With r2SCAN, we obtain for orthorhombic VTaS$_{5}$ (#25) a density of states within about 0.4 eV of the Fermi energy of 0.455 states/eV per atom, a spin polarisation of the electronic states near the Fermi level of 49.38 % and a maximum local spin moment of 1.128 μB.

Calculations on HfWO4 (P21/c) (+0.5% uniaxial strain along [010]) with PBE yield a density of states within about 0.4 eV of the Fermi energy of 0.596 states/eV per atom, a total energy per atom referenced to zero strain of 0.052 meV per atom and a σ (uniaxial, tension positive) of 0.587 GPa.

With PBE, we obtain for orthorhombic AlBSb$_{2}$ (#38) (remark: doubtful) a density of states within about 0.4 eV of the Fermi energy of 0.331 states/eV per atom.

With PBE, we obtain for Ti2NbHfO8 (Pm) (+3.6% shear deformation between [100] and [010]) (remark: doubtful) a density of states within about 0.4 eV of the Fermi energy of 0.333 states/eV per atom and a spin polarisation of the electronic states near the Fermi level of 37.11 %.

With LDA, we obtain for CsCl-type HgMn ((111) biaxial strain, ε = -1.5%) a density of states within about 0.4 eV of the Fermi energy of 0.685 states/eV per atom and a maximum local spin moment of 3.664 μB. Experimentally, unstrained HgMn (Pm-3m) has an ordered moment of 3.9 μB (for Mn, neutron diffraction).

Calculations on simple cubic Sn with AM05 yield a density of states within about 0.4 eV of the Fermi energy of 0.548 states/eV per atom and a Γ-point frequency of the computational cell's topmost phonon branch of 118.3 1/cm.

Calculations on rhombohedral Ni$_{2}$Co$_{3}$Si$_{10}$ (#166) with PBEsol yield a density of states within about 0.4 eV of the Fermi energy of 0.208 states/eV per atom.

Calculations on orthorhombic WTe$_{3}$O$_{12}$ (#25) with r2SCAN+rVV10 (remark: doubtful) yield a density of states within about 0.4 eV of the Fermi energy of 0.173 states/eV per atom.

Calculations on monoclinic ordered Ta$_{1.6}$Nb$_{0.4}$C (#12) (uniaxial strain ∥ [100]: +4.5%, transverse dimensions constant) with r2SCAN yield a density of states within about 0.4 eV of the Fermi energy of 0.284 states/eV per atom.

With PBEsol, we obtain for trigonal TaSi$_{2}$CGe$_{2}$ (#156) a density of states within about 0.4 eV of the Fermi energy of 0.392 states/eV per atom.

With LDA, we obtain for MgCuO2 (P4mm) (remark: doubtful) a density of states within about 0.4 eV of the Fermi energy of 0.229 states/eV per atom.

Calculations on Pd5Hg (P3m1) (+1% biaxial strain in the (11-20) plane, other dimensions held) with optB88-vdW (remark: doubtful) yield a density of states within about 0.4 eV of the Fermi energy of 1.228 states/eV per atom.

With PBEsol, we obtain for tetragonal TaVO$_{4}$ (#109) ((001) biaxial strain, ε$_{∥}$ = +2%, ε$_{⊥}$ = 0) a density of states within about 0.4 eV of the Fermi energy of 0.367 states/eV per atom, a spin polarisation of the electronic states near the Fermi level of 95.22 %, a maximum local spin moment of 1.754 μB and an average in-plane normal stress (+ tensile, − compressive) of 9.714 GPa.

Calculations on monoclinic PdCo$_{2}$VSi$_{2}$ (#11) with PBE yield a density of states within about 0.4 eV of the Fermi energy of 0.860 states/eV per atom.

Calculations on monoclinic Pb$_{2}$CGe (#8) ((100) biaxial strain, ε = -1%) with PBEsol (remark: doubtful) yield a density of states within about 0.4 eV of the Fermi energy of 0.333 states/eV per atom and a total energy per atom referenced to zero strain of 1.227 meV per atom.

With TPSS, we obtain for trigonal WTa$_{3}$C$_{2}$ (#164) (P$\bar{3}$m1 atomic arrangement with 25% mixed pairs) a density of states within about 0.4 eV of the Fermi energy of 0.307 states/eV per atom.